First-principles data

a single H adatom on Zn(0001) / r2SCAN+rVV10 / shortest distance to an Zn atom at the most stable adsorption site: 1.56 Å / height h at the preferred adsorption site, above the top atom of the clean surface: 2.43 Å / Bader partial charge at the energetically preferred site: -0.35 e / magnitude of the adatom's Hirshfeld magnetic moment (spin only) at the lowest-energy site: 0.00 μ_B